Crystal	Case	Functional	Remark	E<sub>seg</sub>(Y) relative to the slab's central layers (negative means segregation is preferred) [eV per Y]
freestanding HfO<sub>2</sub> membrane with (101) faces and 6 cation layers, derived from the tetragonal P42/nmc polymorph	indexed on a 3.6 × 3.6 × 5.2 Å cell, 1×2 cell, bare, doped with 2 Y for Hf and 1 O vacancy per 89 Å² cell, dopants in the outermost cation layer	LDA on r²SCAN+rVV10 geometries	the same calculation in r2SCAN+rVV10 missed its lab check; the doped film is only metastable; the doped film is only metastable with the dopants in the middle	-0.788
a free-standing (001) film of 6 cation layers cut from polar orthorhombic (Pca21) Hf0.5Zr0.5O2	polar axis c, Hf and Zr in alternate planes, 1×2 cell, with 2 × (OH⁻ added on the positive face and H⁺ added on the negative face), doped with 2 Y for Hf and 1 O vacancy per 53 Å² cell, dopants in the outermost cation layer at the polarization's positive face	r²SCAN+rVV10	this method missed its lab check; includes a lasting rearrangement of the host; the doped film is only metastable with the dopants in the middle; includes a lasting rearrangement of the host with the dopants in the middle	-0.323
a free-standing (0001) film of 7 cation layers cut from α (corundum, R-3c) Al2O3	indexed on a 4.8 × 4.8 × 13.0 Å cell, 2×2 cell, bare, doped with 1 Y for Al per 78 Å² cell, dopants in the second cation layer	LDA on r²SCAN+rVV10 geometries	the same calculation in r2SCAN+rVV10 missed its lab check	-0.055
slab model of the monoclinic ZrO<sub>2</sub> (-111) surface (P21/c, free-standing, 6 cation layers)	no surface passivation, Y incorporated on Zr sites of the second cation layer from the top, 2 per 44 Å² cell along with 1 oxygen vacancy	LDA on r²SCAN+rVV10 geometries	the same calculation in r2SCAN+rVV10 missed its lab check	-0.361